Calculated properties

Cu₁₆AuIn₈Al₇S₃₂ (P4̄) / r2SCANh (remark: the magnetic order is undecided) / net moment: 0.03 μB per atom
UReB4 (Pbam) / DFT (r2SCAN) / net moment: 0.00 μB per atom
Al₇As₅Se₃ (Pmc2₁) / r2SCAN+rVV10 / net moment: 0.00 μB per atom
SrIrO4 (P21/c) / DFT (r2SCAN) / net moment: 0.00 μB per atom
LiTlCd2Se4 (I-42m) / r2SCAN+rVV10 / net moment: 0.00 μB per atom
V6CN (P21/c) / DFT (r2SCAN) / net moment: 0.00 μB per atom
CaInP₁₂ON₂₁ (P2₁/m) / r2SCAN+rVV10 / net moment: 0.00 μB per atom
diamond cubic Si (Fd3̄m) / DFT (r2SCAN) / net moment: 0.00 μB per atom
CdIn2Te4 (P-42m) / r2SCAN+rVV10 / net moment: 0.00 μB per atom
SrZrTiO5 (C2/c) / DFT (r2SCAN) / net moment: 0.00 μB per atom
In2Sn2Te3 (R-3m) / r2SCAN+rVV10 / net moment: 0.00 μB per atom
PtSc₆Cl₁₀ (P1̄) / HSEsol / net moment: 0.00 μB per atom
LaHfSiB₃O₁₀ (Pc) / hybrid DFT (HSE06) / net moment: 0.00 μB per atom
Mg24Cd6AuGaS32 (P-43m) / r2SCANh / net moment: 0.00 μB per atom
Ti₆PdAu (Pm3̄) / DFT (PBEsol) / net moment: 0.00 μB per atom
Ba₄Ir₉O₂₇ (P3̄m1) / DFT (r2SCAN) (remark: the magnetic order is undecided) / net moment: 0.03 μB per atom
EuZr₆WO₁₆ (P1) / DFT (r2SCAN) (remark: the magnetic order is undecided) / net moment: 0.29 μB per atom
Cu₂HgGeSe₂S₂ (C2) / DFT (r2SCAN) / net moment: 0.00 μB per atom
Ti₆RuTe₂ (P6̄2m) / DFT (r2SCAN) / net moment: 0.00 μB per atom
vacancy-ordered double perovskite Cs₂HfCl₆ / HSE06+D3 / net moment: 0.00 μB per atom
Ca₃VO₄ (R3̄m) / r2SCAN+U / net moment: 0.00 μB per atom
SrSi₄O₉ (P321) / DFT (r2SCAN) / net moment: 0.00 μB per atom
Na₂SrGeS₄ (Fmm2) / DFT (r2SCAN) / net moment: 0.00 μB per atom
CsBO₂ (Pnma) / r2SCAN+rVV10 / net moment: 0.00 μB per atom